## zincite (ZnO), complex of a substitutional copper impurity at the zinc site and an oxygen-site vacancy (Cu_Zn–V_O), charge +2, spin 1/2, about Cs symmetry, nucleus: Zn with 4 O at 1.95 to 1.97 Å, 3.33 Å from the atom with the most spin, mean of 2 alike
PBEsol on HSE06 geometries results
remark: the isotropic part lacks core polarization
isotropic ⁶⁷Zn hyperfine coupling a: -1.81 MHz
axial ⁶⁷Zn hyperfine coupling b (A∥ = a + 2b): 0.48 MHz

## InGaZnO₄ (P2/m, #10), substitutional silver impurity at the gallium site (Ag_Ga), Ga and Zn ordered in rows, charge +1, spin 1/2, about Cs symmetry, nucleus: Zn with 4 O at 1.95 to 1.99 Å, 1.99 Å from the atom with the most spin, mean of 2 alike
PBEsol on HSE06 geometries results
remark: the isotropic part lacks core polarization
isotropic ⁶⁷Zn hyperfine coupling a: -10.3 MHz
axial ⁶⁷Zn hyperfine coupling b (A∥ = a + 2b): 2.65 MHz